DFT results

- IGZO (P2/m), silicon-vacancy pair (SiGa–VIn), ordered cation arrangement, In site with 6 O at 2.19 Å on average, magnetization 1 μB in charge state +1, 2 μB in charge state 0, metastable geometry in both charge states +1 and 0: HSE06 (remark: the same atoms are lower as another defect; may be a broken-symmetry spin state; one charge is never the lowest (negative U); depends on the cell's size) mass-weighted displacement ΔQ between charge states +1 and 0 2.12 amu^½ Å, largest atomic displacement between the +1 and 0 charge states 0.12 angstrom
- α-Al2O3 (R-3c), C on Al's site next to Zn on Al's site, charge +1, C1 symmetry, local vibrational mode: the 2nd highest of 3: PBEsol at r²SCAN's lattice (remark: its lab check passed, but had no case like this) harmonic vibrational wavenumber 1358 cm-1
- amorphous indium-gallium oxide (3:1 In:Ga), O atom (bonded to 3 In and 1 Ga; 3.24 Å from the defect) at an O vacancy (charge 0; the missing O was bonded to 2 In and 2 Ga; nearest metals Ga at 1.7 Å, In at 2.3 Å, Ga at 2.4 Å, In at 2.5 Å and Ga at 3.5 Å): r2SCAN (remark: not checked against measurements; a learned potential made the glass; the structure isn't a minimum in HSE06; it may ionize in a larger cell; with the core hole its sign may differ) O 1s XPS binding energy shift (initial-state approximation) referenced to the mean of all O sites in the defect-free film 0.14 eV, O 1s binding energy shift in the initial-state approximation, relative to the same atom without the defect -0.08 eV
- hexagonal lanthana (P3̄m1), aluminum-vacancy pair (AlLa–VLa), charge -3, atom: O with 1 Al at 1.78 Å and 3 La at 2.45 to 3.06 Å, 1.8 Å from the defect: HSE06 ΔSCF on r²SCAN geometries (remark: such values missed their lab check) O 1s binding energy shift with respect to the corresponding site in the pristine bulk -0.16 eV, O 1s binding energy minus its site-averaged value in the defect-free lattice -0.03 eV
- reaction RuO(cymene)* → RuO* + cymene* on Ru(10-11), cymene: p-cymene: rev-vdW-DF2 (remark: this method missed its lab check; an adsorbate's ring lies on the surface, and has nearly left its metal; the barrier may be far too high, as the path may not begin at the reactant's lowest pose) activation barrier relative to the adsorbed reactant 0.75 eV
- rutile GeO2 (P42/mnm), Ru on Ge's site, charge +1, spin 3/2, about D2h symmetry, nucleus: O with 2 Ge at 1.90 to 1.95 Å and 1 Ru at 1.91 Å, 1.91 Å from the atom with the most spin, mean of 4 alike: DD-PBE0 on HSE06 geometries ¹⁷O isotropic hyperfine coupling constant -3.71 MHz, uniaxial hyperfine constant b of the oxygen-17 nucleus (A∥ = a + 2b) -6.29 MHz, e²qQ/h for ¹⁷O 6.35 MHz, site spin magnetisation (Voronoi-cell integration) 0.143 electrons
- wurtzite gallium(III) nitride (P6₃mc), cadmium-silicon pair (CdGa–SiGa), charge +1, spin 1/2, about C1 symmetry, nucleus: Cd with 4 N at 2.13 to 2.27 Å, part of the defect, 2.27 Å from the atom with the most spin: HSE06 (remark: the isotropic part lacks core polarization) isotropic hyperfine parameter a(¹¹¹Cd) 451 MHz, axial hyperfine parameter b of ¹¹¹Cd (defined by A∥ = a + 2b) -48.6 MHz
- one H atom captured in an O vacancy in a-InGaMgO_x (In:Ga:Mg = 1:1:1): r2SCAN (remark: a learned potential made the glass; not checked against measurements; the RPA puts such levels lower in energy; some of its traps are shallow in r2SCAN, and may ionise in a larger cell) standard deviation among sites of the thermodynamic charge transition level (+1/-1) 0.27 eV, standard deviation among sites of the charge-state transition level (+1/-1), after any energetically downhill hop in either charge state 0.24 eV
- cubic Y2O3 (Ia-3), Ge on Y's site, on the Y site with 6 O neighbours at a mean 2.28 Å, net spin 1 μB at charge -2 and 0 μB at charge -3: r2SCAN (remark: the host also self-traps holes; such values missed their lab check) PL FWHM (0 K, hole capture, initial charge -3) 0.47 eV
- (0001) surface of β-Si₃N₄ with NH₂ and NH coverages of 6.0 and 6.0 nm⁻², N atom (in H5N2Si; bonded to H, N and Si; accepting an H bond from N) of the adsorbed product of the step N-SiH2Cl* + N2H4 → N-SiH2(NHNH2)* + HCl (earlier: SiH2Cl2 binds at N-H and loses Cl as HCl), adsorbate coverage of 0.67 per nm²: r²SCAN+rVV10 (remark: the product may have lower forms) length of the N–H bond 1.01 angstrom, d_N-N 1.44 angstrom, length of the N–Si bond 1.73 angstrom, H···A contact length of the accepted hydrogen bond (D = N) 2.26 angstrom, vertical position with respect to the top non-H surface atom prior to adsorption 2.2 angstrom
- Si–N bond cleavage in the silicon nitride cluster model Si(NH₂)(OH)₂-N(SiH₃)₂ by HF with HCl in aqueous solution, microsolvated by 3 additional H2O, c(preassociated etchant) = 1 mol/L, associative path: ωB97M-V/SMD//B3LYP-D4 (remark: this method missed its lab check; probably overstates the barrier, as another protonated group would leave first; ωB97M-V's Si-N barriers are far below those from measured etch rates) gas-phase electronic energy component of the Gibbs free energy of activation at 25 °C 32.7 kJ/mol, implicit-solvent correction to the activation free energy at 25 °C -5.1 kJ/mol, ΔZPVE term in ΔG‡ (25 °C) -6.4 kJ/mol, thermal enthalpy contribution to the Gibbs free energy of activation at 25 °C -1.7 kJ/mol, contribution of the entropy of activation to ΔG‡ at 25 °C (−TΔS‡) 3.6 kJ/mol
- reactant-complex minimum on the gas-phase potential energy surface for HfI₄ + Si(OH)(CH₃)(OSiH₃)₂ → Hf(OSi(CH₃)(OSiH₃)₂)I3 + HI, singlet; second reactant: a molecular model of a silanol beside a methyl; surface modeled: a low-k organosilicate: ωB97X-D3(BJ) bond order (Mayer) of the H–I bond formed on going from reactants to products 0.00